Simulation summary

Compound, Symmetry, System, Theory, Result, measured
Mg2SSe, P3m1, at 4 GPa, r2SCAN+D3(BJ), V/N 22.6 A^3/atom, -
scheelite-type calcium selenate, -, cell parameters taken from CaMoO4, PET-OMAD-S+D3(BJ) (machine-learned potential), lowest zone-centre optic mode frequency (negative when imaginary) 146.9 cm-1, -
1T-tin(IV) selenide, P-3m1, -3% strain applied along the [1-100] axis, revPBE+D3(BJ), lowest zone-centre optic mode frequency (negative when imaginary) 132.2 cm-1, -
strontium iron titanium oxide (SrFe2TiO6), R3, -, PBE+U, magnetization M 0.00 μ_B/atom, -
rhombohedral indium(III) oxide, -, -, DFT-HSE06, calculated energy gap 2.79 eV, optical gap 3.7 eV (corundum (α))
ordered Ga0.5Al0.5P0.5Sb0.5, R3m, +1.5% biaxial strain parallel to (10-10), GW (G0W0@PBE), calculated energy gap 0.75 eV, -
strontium hafnium tin sulfide (Sr2HfSnS6), P-3m1, -, MACE-MPA-0 (machine-learned potential), formation energy -1.30 eV/atom, -
Ni2NCl, P-4m2, -, MACE-MPA-0 (machine-learned potential), V/N 14.2 A^3/atom, -